DFT results

When the point defect Pb_Sn in Ca₅Sn₂Sb [Fmmm] (1 in 8) is calculated with HSE, the density of states within about 0.4 eV of the Fermi level is 0.247 states/eV per atom.
When a sheet of VSn₂PtS₈ [Cm] (2 layers) is calculated with r²SCAN, the largest spin moment on one atom is 1.162 μB.
When Sc₅RhAu₄ [P4/mmm] is calculated with GGA-PBEsol, the bulk modulus is 123 GPa.
When a sheet of Mo2Te2SeS is calculated with sX-LDA (remark: doubtful), the electron affinity is 4.1 eV.